initially bare cubic TaN(100), then modified (added Cl: 10.4 per nm²), recoil ejection of Cl from the surface, 5.141 eV Cl recoil perpendicular to and away from the surface, outermost site, 1 Cl–Ta surface bond, cell area 0.77 nm², 0 K, one run by r2SCAN molecular dynamics => peak magnitude of the restoring force acting on the Cl recoil 2.22 eV/Å, outward z-displacement of Cl at max. force 0.87 Å, emission angle with respect to the normal at the moment the chlorine escapes the surface 38 degrees, in-plane kinetic energy of Cl on leaving the surface 0.43 eV, kinetic energy E_k of the slab as the chlorine atom comes free of the surface 0.43 eV, maximum substrate atom displacement at the moment of Cl escape 0.44 Å